| Compound | Space group | Functional | Shear modulus G [GPa] | Elastic modulus [GPa] |
|---|---|---|---|---|
| hexagonal Ti2V2SnC3 | No. 194 | r2SCAN meta-GGA | 105 | 262 |
| hexagonal Ge2NbN4 | No. 194 | r2SCAN meta-GGA | 72 | 176 |
| orthorhombic AlB12C6N10 | No. 38 | r2SCAN meta-GGA | 86 | 208 |
| orthorhombic CaIn2S4 | No. 70 | r²SCAN+rVV10 | 19 | 51 |
| monoclinic Ta6Ga2Ge9As | No. 5 | DFT-LDA | 119 | 291 |
| orthorhombic PbSc2O4 | No. 62 | r2SCAN meta-GGA | 74 | 191 |
| rhombohedral Sr2Ni9B6 | No. 167 | r2SCAN meta-GGA | 51 | 138 |
| orthorhombic ScAu2Al | No. 63 | r2SCAN meta-GGA | 36 | 98 |